First-principles data

We ran band alignment (HSE06, as a correction to r2SCAN) on the TaGdCa<sub>2</sub>O<sub>6</sub> (001) surface (P2<sub>1</sub>/c) (remark: from the mean of two faces 1.0 eV apart; about 0.8 eV more on a face of like energy) and found that its hole barrier height Φ<sub>h</sub> from GaAs (HSE06) is 0.85 eV and its HSE06 limiting barrier height from GaAs at the most stable surface is 0.85 eV.